Simulation summary

1. L12 Pt3Ag (space group Pm-3m), Li substituting for Pt, 1 in 24: PBEsol density of states N(E) averaged over approximately E$_F$ ± 0.4 eV 0.879 states/eV per atom
2. cubic calcium magnesium oxide Ca$_6$Mg$_2$O (space group Fm$\bar{3}$m): MS0 density of states N(E) averaged over approximately E$_F$ ± 0.4 eV 0.635 states/eV per atom
3. B2 cobalt aluminide: LDA density of states N(E) averaged over approximately E$_F$ ± 0.4 eV 0.500 states/eV per atom
4. BaMgAg2In2 (space group C2/m), Sr substituting for Ba, 1 in 4: HSE06 density of states N(E) averaged over approximately E$_F$ ± 0.4 eV 0.418 states/eV per atom
5. orthorhombic intermetallic Ti$_2$Zn$_3$Al$_3$ (space group Pmmm), neutral vacant Al site (site 2 of 3), 32-atom supercell: PBEsol (remark: doubtful: the average over energy may be far from the value at the Fermi level itself, and can even change the other way) density of states N(E) averaged over approximately E$_F$ ± 0.4 eV 0.447 states/eV per atom
6. Sc6Co3As2P (space group C2): PBEsol density of states N(E) averaged over approximately E$_F$ ± 0.4 eV 0.728 states/eV per atom, shear modulus (VRH average) 58.39 GPa, VRH Young's modulus 149.4 GPa, highest Gamma-point phonon wavenumber of the calculated cell 338.3 1/cm, ΔE$_{mix}$ vs. Amm2 Sc$_2$CoAs and Amm2 Sc$_2$CoP 2.127 meV atom⁻¹, ν$_{VRH}$ 0.280
7. trigonal barium strontium ruthenium oxide Ba$_3$SrRu$_2$O$_9$ (space group P$\bar{3}$m1), Ir-for-Ru substitution, site fraction 1/6: r2SCAN (remark: doubtful) density of states N(E) averaged over approximately E$_F$ ± 0.4 eV 0.155 states/eV per atom, DOS spin polarization near E$_F$ 0.50 %, net spin magnetisation per cell 12.93 μ_B, largest local spin magnetic moment μ$_{spin}$ 1.976 μ_B
8. hexagonal intermetallic HfW$_2$ (space group P6$_3$/mmc): r2SCAN density of states N(E) averaged over approximately E$_F$ ± 0.4 eV 0.465 states/eV per atom
9. monoclinic tungsten gallium aluminum germanide W$_3$GaAl$_3$Ge$_2$ (space group C2), Zn-for-Al substitution (next to 3 Ga, 2 Ge and 5 W), site fraction 1/9: r2SCAN density of states N(E) averaged over approximately E$_F$ ± 0.4 eV 0.289 states/eV per atom
10. orthorhombic intermetallic Y$_2$Au$_3$Zn$_4$Al (space group C222), Hg-for-Au substitution (8-fold site), site fraction 1/9: SG4 density of states N(E) averaged over approximately E$_F$ ± 0.4 eV 0.465 states/eV per atom
11. Y4SiPTe2 (space group P2/m): LDA density of states N(E) averaged over approximately E$_F$ ± 0.4 eV 0.294 states/eV per atom
12. orthorhombic intermetallic Fe$_3$RuCo$_2$Ni$_2$ (space group Fmm2): BEEF-vdW density of states N(E) averaged over approximately E$_F$ ± 0.4 eV 1.192 states/eV per atom, DOS spin polarization near E$_F$ -3.16 %, largest local spin magnetic moment μ$_{spin}$ 2.514 μ_B